Calculated properties

Q: What does PBEsol give for SrCaTi₄O₁₀ [No. 1] (remark: doubtful)?
A: The conduction-band effective mass is 1.26 mₑ.

Q: What does LDA give for sodium oxide (Na₂O) [No. 136]?
A: The conduction-band effective mass is 0.28 mₑ.

Q: What does OFR2 give for CsOsF6 [R-3m] (remark: doubtful)?
A: The conduction-band effective mass is 5.73 mₑ.

Task: estimate the SCAN+rVV10 result for Be₃Cd₃SeTe₅ [No. 156] (same cell size and shape as Be₃Zn₃SeTe₅).
Answer: conduction-band effective mass 0.22 mₑ

Task: estimate the PBEsol result for NaAgCrO4 [I-4].
Answer: conduction-band effective mass 1.20 mₑ

Q: What does PBEsol give for In₂Ga₃AlAs₆ [No. 21] (under biaxial strain of -1.5% in the (001) plane) (remark: doubtful: the gap is so narrow that the bands may be inverted)?
A: The conduction-band effective mass is 0.03 mₑ.

Task: estimate the LMBJ result for ordered Si₀.₅Ge₀.₅O₂ [No. 82] (+5.4% shear, axes [100] and [001]).
Answer: conduction-band effective mass 0.74 mₑ

Task: estimate the AM05 result for In₃Al₃P₄As₂ [No. 156] (biaxially strained by +3% in the (0001) plane, cell otherwise fixed).
Answer: conduction-band effective mass 0.07 mₑ

Q: What does HSE06+D3(BJ) give for C2H6Hg2O6S2 [C2/c] (at 4.5 GPa)?
A: The conduction-band effective mass is 0.66 mₑ.

Q: What does PBEsol give for Pb2HgSSe2 [Cmc21] (remark: doubtful: the gap is so narrow that the bands may be inverted)?
A: The conduction-band effective mass is 0.21 mₑ.

Q: What does r2SCAN give for YSc₆InN₈ [No. 12] (under biaxial strain of +2% in the (001) plane)?
A: The conduction-band effective mass is 0.32 mₑ.

Q: What does HSE06 give for Rb2TeBr2Cl2I2 [C2/m] (-1.5% uniaxial strain along [010]) (remark: doubtful)?
A: The conduction-band effective mass is 0.59 mₑ.

Q: What does HSE06+D3 give for C2H3P [Cmc21] (on the lattice of C2H3As) (remark: doubtful)?
A: The conduction-band effective mass is 1.64 mₑ.

Task: estimate the PBEsol result for RbCaSbBr₆ [No. 163] (remark: doubtful).
Answer: conduction-band effective mass 3.80 mₑ

Task: estimate the vdW-DF2 result for MgInCoCl₆ [No. 149].
Answer: conduction-band effective mass 1.94 mₑ

Q: What does SCAN give for Au₂CdGeS₃Se [No. 8]?
A: The conduction-band effective mass is 0.31 mₑ.

Q: What does PBEsol give for CdBiAsO5 [P-1] (-1.5% biaxial strain in the (001) plane)?
A: The conduction-band effective mass is 1.00 mₑ.

Q: What does PBEsol+D3 give for Ba2BiSb3S8 [Cm]?
A: The conduction-band effective mass is 0.27 mₑ.

Task: estimate the PBEsol result for BeMg7S6Se2 [P3m1].
Answer: conduction-band effective mass 0.25 mₑ

Task: estimate the r2SCAN+rVV10 result for Hf₃Fe₄Sn [No. 166] (remark: doubtful).
Answer: conduction-band effective mass 0.45 mₑ

Task: estimate the r2SCAN+rVV10 result for 2H-tungsten diselenide (+1.12% shear, axes [112̄0] and [11̄00]) (remark: doubtful).
Answer: conduction-band effective mass 0.50 mₑ

Q: What does r2SCAN+D3(BJ) give for arsenic(III) sulfide (As₂S₃) [No. 2] (under biaxial strain of +2% in the (001) plane)?
A: The conduction-band effective mass is 0.85 mₑ.

Task: estimate the LDA result for Li₅PS₄Cl₂ [No. 38] (ε = -4.5% along [010], all other strain components zero).
Answer: conduction-band effective mass 1.19 mₑ

Task: estimate the TASK result for urea (CH4N2O) [P-421m] (at 6 GPa).
Answer: conduction-band effective mass 2.43 mₑ

Q: What does r2SCAN give for HgAl4As4S [R3m] (on the lattice of HgGa4As4S)?
A: The conduction-band effective mass is 0.16 mₑ.

Q: What does LAK give for gahnite (zinc aluminate)?
A: The conduction-band effective mass is 0.38 mₑ.

Q: What does r2SCAN give for LiBa₄Nb₃O₁₂ [No. 229]?
A: The conduction-band effective mass is 0.88 mₑ.

Q: What does LDA give for zirconium trisulfide (ZrS₃) [No. 63]?
A: The conduction-band effective mass is 0.69 mₑ.

Q: What does mTASK give for Cd₃Hg₃SSe₅ [No. 156]?
A: The conduction-band effective mass is 0.08 mₑ.

Q: What does r2SCAN-L give for AgBaCoH6 [F-43m]?
A: The conduction-band effective mass is 1.08 mₑ.

Task: estimate the HSE06 result for Mg₂ZnHgSSe₃ [No. 6].
Answer: conduction-band effective mass 0.15 mₑ

Task: estimate the BEEF-vdW result for strontium metatantalate (SrTa₂O₆) [No. 12] (under biaxial strain of +0.5% in the (100) plane).
Answer: conduction-band effective mass 1.22 mₑ